Calculated properties

O6PbSrTi2 [Pmm2] | PBEsol+U (remark: doubtful) | electron effective mass: 1.06 m_e
AlGaIn2O6 [Cm] | PBE | electron effective mass: 0.23 m_e
GeO6SnZn2 [C2/m], -2% strain applied along the [001] axis | PBE | electron effective mass: 0.22 m_e
Al2GaN4Sc [P2/m] | PBEsol | electron effective mass: 0.30 m_e
hafnium orthosilicate [P2_1], -3% (001) biaxial strain | PBEsol | electron effective mass: 0.65 m_e
ZnCdGe2O6 [R3] | r2SCAN+D3(BJ) | electron effective mass: 0.22 m_e
ClCsI2Pb [Pmmm] | PBEsol | electron effective mass: 0.75 m_e
AgBiBr6CsK [F-43m], +2.25% (110) biaxial strain | GLLB-SC | electron effective mass: 0.30 m_e
zirconium titanate [Cmmm], +1% (001) biaxial strain | PBEsol (remark: doubtful) | electron effective mass: 0.89 m_e
CdZn4S5 [R3m] | PBEsol | electron effective mass: 0.16 m_e
Pb2ZrTiO6 [Imm2] | PBE (remark: doubtful: the cell's symmetry or starting geometry may have kept it from a lower structure) | electron effective mass: 0.85 m_e
SnSi3C4 [Cm] | PBEsol | electron effective mass: 0.36 m_e
InAlP2 [R3m], +1.2% uniaxial strain along [11-20] | r2SCAN+rVV10 | electron effective mass: 0.37 m_e
LiScAs2O7 [C2], +2.4% uniaxial strain along [100] | PBEsol | electron effective mass: 0.57 m_e
Al3N8Nb3 [P-6] | r2SCAN | electron effective mass: 0.84 m_e
SSeZn2 [P3m1], -3.6% (0001) biaxial strain | PBEsol | electron effective mass: 0.13 m_e